With DFT (PBE), we obtain for Al an electronic density of states near the Fermi level (within about 0.2 eV) of 0.412 states/eV per atom and a ⟨vF⟩ of 14.34 10⁵ m/s. With DFT (PBEsol), we obtain for the (100) surface of GdCuAl3 in I4mm (4.1 Å film) an electronic density of states near the Fermi level (within about 0.2 eV) of 0.625 states/eV per atom, a degree of spin polarisation around EF of -29.24 % and a max. atomic spin moment ms of 6.824 μ_B. Calculations on a (010) slab of GeSi4C in Imm2, No. 44 (5.5 Å thin film) with DFT (PBEsol) yield an electronic density of states near the Fermi level (within about 0.2 eV) of 0.324 states/eV per atom. With vdW-DF2, we obtain for a (110) slab of PtPdAuIn in Pmm2, No. 25 (9.5 Å thin film) an electronic density of states near the Fermi level (within about 0.2 eV) of 0.371 states/eV per atom. Calculations on Na2Li4InSb in R-3m with DFT (PBEsol) yield an electronic density of states near the Fermi level (within about 0.2 eV) of 0.330 states/eV per atom. With DFT (r2SCAN), we obtain for a (0001) film of ReFe3 (~10 Å slab cut parallel to {0001} of the hexagonal parent structure, with Ru occupying the outermost Fe sites) (remark: doubtful) an electronic density of states near the Fermi level (within about 0.2 eV) of 0.959 states/eV per atom. Calculations on the (010) surface of Ti2CoPtSi2 in P21/m (7.4 Å film) with DFT (PBE) yield an electronic density of states near the Fermi level (within about 0.2 eV) of 0.926 states/eV per atom. With rev-vdW-DF2, we obtain for 1T'-TaTe2 an electronic density of states near the Fermi level (within about 0.2 eV) of 0.379 states/eV per atom. With DFT (PBEsol), we obtain for the (001) surface of Cu in Fm-3m (5.4 Å film) (remark: doubtful) an electronic density of states near the Fermi level (within about 0.2 eV) of 0.361 states/eV per atom. Calculations on a (001) film of In (approximately 9 Å thick) with DFT (PBEsol) yield an electronic density of states near the Fermi level (within about 0.2 eV) of 0.580 states/eV per atom. With DFT (PBEsol), we obtain for a (111) slab of CuAl3 in Pm-3m, No. 221 (9.0 Å thin film) an electronic density of states near the Fermi level (within about 0.2 eV) of 0.380 states/eV per atom. With DFT (PBEsol), we obtain for a (001) slab of Li4RhH4 in I4/m, No. 87 (6.1 Å thin film) an electronic density of states near the Fermi level (within about 0.2 eV) of 0.181 states/eV per atom. Calculations on a (11-20) slab of WC-type NbN in P-6m2, No. 187 (8.8 Å thin film) with PW91 yield an electronic density of states near the Fermi level (within about 0.2 eV) of 0.548 states/eV per atom. With DFT (PBEsol), we obtain for a (10-10) slab of CoAgSb2 in P-3m1, No. 164 (3.5 Å thin film) an electronic density of states near the Fermi level (within about 0.2 eV) of 1.171 states/eV per atom. With DFT (r2SCAN), we obtain for a (001) slab of YB12 in Fm-3m, No. 225 (7.5 Å thin film) an electronic density of states near the Fermi level (within about 0.2 eV) of 0.289 states/eV per atom. Calculations on the (010) surface of Nb4CN in P21/m (4.7 Å film) with r2SCAN+rVV10 yield an electronic density of states near the Fermi level (within about 0.2 eV) of 0.655 states/eV per atom. With DFT (PBE), we obtain for inverse Heusler Mn2RuSi in F-43m, No. 216 (remark: doubtful) an electronic density of states near the Fermi level (within about 0.2 eV) of 0.310 states/eV per atom, a ⟨vF⟩ of 2.425 10⁵ m/s, a degree of spin polarisation around EF of 89.08 % and a max. atomic spin moment ms of 2.526 μ_B. Calculations on the (10-10) surface of ScCuSi in P-62m (5.5 Å film) with PW91 yield an electronic density of states near the Fermi level (within about 0.2 eV) of 0.464 states/eV per atom. With DFT (r2SCAN), we obtain for a (010) slab of ordered ThSi0.5Ge0.5 in Pmc21, No. 26 (11.7 Å thin film) an electronic density of states near the Fermi level (within about 0.2 eV) of 0.838 states/eV per atom. With DFT (PBE), we obtain for a (110) slab of Ti2CN in P4/mmm, No. 123 (8.5 Å thin film) an electronic density of states near the Fermi level (within about 0.2 eV) of 0.262 states/eV per atom. With DFT (PBEsol), we obtain for a (100) slab of RuCuAl4 in I422, No. 97 (5.9 Å thin film) an electronic density of states near the Fermi level (within about 0.2 eV) of 0.716 states/eV per atom. Calculations on NbWS4 in Pm, No. 6 with rev-vdW-DF2 yield an electronic density of states near the Fermi level (within about 0.2 eV) of 0.437 states/eV per atom. With DFT (r2SCAN), we obtain for a (111) slab of Pd (6.7 Å thin film) an electronic density of states near the Fermi level (within about 0.2 eV) of 2.178 states/eV per atom. With rev-vdW-DF2, we obtain for a sheet of CdSiSeTe2 in R3m, No. 160 (2 monolayers) an electronic density of states near the Fermi level (within about 0.2 eV) of 0.394 states/eV per atom. With DFT (r2SCAN), we obtain for the (0001) surface of BaPb3 in R-3m (22.9 Å film) an electronic density of states near the Fermi level (within about 0.2 eV) of 0.455 states/eV per atom. Calculations on a (110) slab of CoCu2Ti in P4mm, No. 99 (4.3 Å thin film) with DFT (PBE) yield an electronic density of states near the Fermi level (within about 0.2 eV) of 0.633 states/eV per atom. Calculations on a (111) slab of L12 Ni3Pt in Pm-3m, No. 221 (6.3 Å thin film) with DFT (PBE) yield an electronic density of states near the Fermi level (within about 0.2 eV) of 1.854 states/eV per atom, a degree of spin polarisation around EF of -74.38 % and a max. atomic spin moment ms of 0.811 μ_B. Calculations on PdNiSi2 in Pmn21 with DFT (PBEsol) yield an electronic density of states near the Fermi level (within about 0.2 eV) of 0.248 states/eV per atom. With DFT (r2SCAN), we obtain for a (10-10) slab of TaNb5N6 in P-62m, No. 189 (8.9 Å thin film) an electronic density of states near the Fermi level (within about 0.2 eV) of 0.536 states/eV per atom. With DFT (PBE), we obtain for the (10-11) surface of GeP3 in R-3m (10.3 Å film) an electronic density of states near the Fermi level (within about 0.2 eV) of 0.261 states/eV per atom. Calculations on the (110) surface of TaVC2 in P4/mmm (8.7 Å film) with DFT (PBEsol) yield an electronic density of states near the Fermi level (within about 0.2 eV) of 0.525 states/eV per atom. Calculations on a (101) slab of L1₀-ordered AuAg (14.4 Å thin film) with DFT (PBEsol) yield an electronic density of states near the Fermi level (within about 0.2 eV) of 0.300 states/eV per atom.